[DFT-r2SCAN] tribarium tungstate (Ba3WO6) [C2/m]: bulk over shear modulus = 4.05, longitudinal sound speed = 4.44 km/s, transverse sound speed = 1.91 km/s, mean sound speed = 2.16 km/s, Debye temperature = 251 K, minimum lattice thermal conductivity = 0.70 W/(m K)
[DFT-r2SCAN] BaCaLaBiO6 [P-1]: mean electron mass = 0.66 m_e
[DFT-r2SCAN] LaIr5P2 [Immm]: states at the Fermi level = 0.40 per eV per atom
[DFT-r2SCAN] Ca2Zn4In3Al [P-4m2]: wavelength (dip in reflectance) = 480 nm, reflectance (dip in reflectance) = 54 %
[DFT-r2SCAN] SrAu3Ga4 [P4/mmm]: calculated band gap with spin-orbit coupling = 0.00 eV
[r2SCAN+U] RbMnNpO6 [P312]: mean Bader charge (Rb) = 0.91 e, mean Bader charge (Mn) = 1.98 e, mean Bader charge (Np) = 2.91 e, mean Bader charge (O) = -0.97 e
[r2SCAN+rVV10] Ba6BiSb2As [P2_1/c]: shear modulus = 8.0 GPa, Young's modulus = 21.7 GPa, Poisson ratio = 0.35, density = 4.87 g/cm³, hydrostatic bulk modulus = 22.9 GPa, universal anisotropy index = 1.7
[DFT-r2SCAN] Ti2PdPtCu2Ga2 [P-4m2]: calculated band gap with spin-orbit coupling = 0.00 eV
[r2SCAN+rVV10] K2Sm2NpSe6 [C2/m]: net moment without 4f moments = 0.00 μB per formula unit
[DFT-r2SCAN] Ca2Y3Si3O13 [P6_3/m]: energy of formation = -3.40 eV/atom
[DFT-r2SCAN] SrCaRh2Ge2 [P4mm]: energy of formation = -0.78 eV/atom
[DFT-r2SCAN] MoMn2B4 [Immm]: interband ε2 (3 eV) = 15, interband ε2 (5 eV) = 9.7
[r2SCAN+U+rVV10] K2CoI4 [P21/m]: sizes of spin moments (with spin-orbit coupling, Co) = 2.58 μB
[DFT-r2SCAN] La2Ni4InAs3 [P-4m2]: states at the Fermi level = 0.50 per eV per atom
[r2SCAN+U] Sr2Cu2FeAlO7 [Ima2]: electrons per atom (filled shells, O 2p) = 5.2, band centre from the valence band top (filled shells, O 2p) = -2.46 eV
[r2SCAN+U] SrFeO2Br [C2/m]: electron density of states mass = 15 m_e, effective density of conduction states at 300 K = 1.5e+21 per cm³, distance to the next conduction band of its spin = 0.01 eV, hole mass = 32 m_e, hole density of states mass = 14 m_e, effective density of valence states at 300 K = 1.4e+21 per cm³
[r2SCAN+rVV10] BaCeCuTeSe2 [Cmcm]: mean Bader basin volume (Ba) = 28.2 Å³, mean Bader basin volume (Ce) = 21.3 Å³, mean Bader basin volume (Cu) = 15.6 Å³, mean Bader basin volume (Te) = 40.4 Å³, mean Bader basin volume (Se) = 36.8 Å³
[GW (G0W0 from r2SCAN)] SrCuScTe3 [Cmcm]: quasiparticle weight at valence top = 0.75, quasiparticle weight at conduction bottom = 0.73
[r2SCAN+rVV10] YbCd(OH)2Br2 [P3m1]: field gradient Vzz (Cd) = 9.44 ×10²¹ V/m², field gradient's asymmetry (Cd) = 0.00
[r2SCAN + SOC] AlSe [P63/mmc]: valence spin splitting = 0.00 meV, valence spin splitting coefficient α = 0.00 eV Å, conduction spin splitting = 0.00 meV, conduction spin splitting coefficient α = 0.00 eV Å
[DFT-r2SCAN] Ta3Nb7 [C2/m]: volume = 18.0 Å³/atom
[DFT-r2SCAN] Sc2MgPd3 [P-3m1]: field gradient Vzz (Mg) = -0.01 ×10²¹ V/m²
[DFT-r2SCAN] TiTa2Nb2B6 [Cmmm]: nearest neighbours (B–B) = 1.74 Å, nearest neighbours (Nb–B) = 2.36 Å, nearest neighbours (Ta–B) = 2.39 Å, nearest neighbours (Ti–B) = 2.43 Å
[DFT-HSE06] MnTi2Se6 [C2/m]: calculated band gap = 0.00 eV
[DFT-r2SCAN] MoNi2 [Cmcm]: elastic constant (C44) = 44.6 GPa, elastic constant (C55) = 96.0 GPa, elastic constant (C66) = 96.1 GPa
[DFT-r2SCAN] BaRu4Si4 [P4_2/n]: energy of formation = -0.60 eV/atom
[DFT-r2SCAN] Sc2CrHfS6 [R3]: elastic constant (C15) = -2.8 GPa
[r2SCAN+rVV10] Hg5S4Cl2 [Cm]: nearest neighbours (Hg–S) = 2.48 Å, nearest neighbours (Hg–Cl) = 2.53 Å
[DFT-r2SCAN] K2ThRe2N6 [C2/m]: electron density of states mass = 2.2 m_e, effective density of conduction states at 300 K = 8.1e+19 per cm³, distance to the next conduction band = 0.92 eV, hole mass = 1.9 m_e, hole density of states mass = 3.6 m_e, effective density of valence states at 300 K = 1.7e+20 per cm³
[r2SCAN+U] Ca4Mn2O7 [Cmce]: electron density of states mass = 22 m_e, effective density of conduction states at 300 K = 2.7e+21 per cm³, distance to the next conduction band of its spin = 0.00 eV, hole mass = 1.7 m_e, hole density of states mass = 4.1 m_e, effective density of valence states at 300 K = 2.1e+20 per cm³
[r2SCAN+rVV10] C14H28MnN2O12S2 [P-1]: Curie Weiss temperature = -0.61 K
[DFT-r2SCAN] Ir2Zn11 [I-43m]: plasma frequency = 4.03 eV, rms Fermi velocity = 5.68 ×10⁵ m/s, resistivity times mean free path = 18.0 ×10⁻¹⁶ Ω m²